Compound	Symmetry	System	Theory	Remark	Result
amorphous Al₂O₃ film on amorphous In₃GaZn₂O₈	-	O atom (bonded to 1 H at 0.99 Å and 2 Al at 1.79 to 1.86 Å; bonded to the added H; 0.4 Å into the amorphous In3GaZn2O8 from the interface) at C on O's site with added H (charge +7; 0.6 Å into the amorphous In3GaZn2O8 from the interface) in a stack	HSE06	one small model of the interface; includes a wider rearrangement of the stack; an unsure alignment; atoms move off their sites	IAO-derived net atomic charge q(O) in the ground state -0.79 e
hydroxylated monoclinic ZrO2(-111), with 4.5 bridging OH per nm²	-	reaction O-H* + O-Zr(NEt2)3* → (O)2Zr(NEt2)2* + HNEt2 (later ligand exchange; following O-H* + Zr(NEt2)4 → O-Zr(NEt2)3* + HNEt2; the grafted Zr is bonded to two O of the surface), 1.33 nm² cell	rev-vdW-DF2//r²SCAN+rVV10	not checked against measurements	reaction energy to the infinitely separated products, at the most favorable site found 0.49 eV; reaction energy to the adsorbed products, before desorption 0.59 eV
zinc-blende GeSi	F-43m	Rh on Ge's site, ordered model, neutral, 1 unpaired electron, 1e20 defects/cm³	r²SCAN + T-matrix and Boltzmann transport	this method missed its lab check; leaves out scattering by the defect's spin or reorientation; rough, as its electronic state depends on the k-points; the real, disordered material conducts heat much less well	⟨τ_ph-def⁻¹⟩ at 0.5 THz 0.26 ns⁻¹; ⟨τ_ph-def⁻¹⟩ at 1 THz 8.9 ns⁻¹; ⟨τ_ph-def⁻¹⟩ at 1.5 THz 350 ns⁻¹; ⟨τ_ph-def⁻¹⟩ at 2 THz 90 ns⁻¹; ⟨τ_ph-def⁻¹⟩ at 3 THz 74 ns⁻¹; ⟨τ_ph-def⁻¹⟩ at 4 THz 68 ns⁻¹
CoCl₂(101̄4)	-	ligand transfer Cl* + Al(CH3)3 → CH3* + AlCl(CH3)2, which hands CH3 to a top Co atom (originally bonded to 5 Cl), surface area of 1.49 nm² per cell	HSE06-D3(BJ)//r²SCAN+rVV10	r2SCAN+rVV10 missed its lab check on barriers; a higher saddle may lie on the way; a lower path may exist; its electronic state is in doubt	reverse activation energy from the adsorbed products -0.09 eV
Pt(111)-(2×2) with 0.25 ML of O in fcc sites	-	C atom (in C5H4N; bonded to H and 2 C; 3.7 Å above the adsorbate-free surface's top heavy atom) of reacted pyridine (split into C5H4N (on O and Pt) and H (on Pt)), adsorbed at a surface density of 0.94 × 10¹⁴ per cm²	PBEsol ΔSCF on r²SCAN+rVV10 geometries	not checked against measurements; other products may be lower	core-level C 1s binding-energy shift (relative to C bonded to H and 2 C in gaseous pyridine, 1.39 and 1.39 Å from its heavy neighbours, after adding the adsorbate-free surface's work function) -0.91 eV
amorphous indium zinc oxide with an atomic In:Zn ratio of 1:3	-	In atom (bonded to 6 O at 2.16 to 2.31 Å), non-defective cell, melt-quench realization 6	LAK on r²SCAN geometries	such values missed their lab check, which had only other elements; a learned potential made the glass	¹¹⁵In quadrupolar coupling constant C_Q 77 MHz
aqueous conversion of [Ti(C3H2O4)2(OH)2]²⁻ (octahedral, singlet, ligand bound by 4 carboxyl O) to [TiO(C3H2O4)2]²⁻ (square pyramidal, singlet, ligand bound by 4 carboxyl O)	-	balanced by liquid water; ligand, in any protonation state: malonate	ωB97M-V/SMD//B3LYP-D4 with no outer waters	not checked against measurements	standard Gibbs free energy change at 25 °C 1.9 kJ/mol
the reaction Ru(CO)5* → Ru(CO)4* + CO* on Ru(0001) precovered with 5.0 O per nm²	-	1.59 nm² cell	r²SCAN+rVV10//rev-vdW-DF2	the same calculation in rev-vdW-DF2 missed its lab check on clean surfaces' barriers	energy of the activated complex relative to the reactant in the gas phase -4.34 eV; change in transition-state energy from the clean surface, with both energies relative to the gas 0.89 eV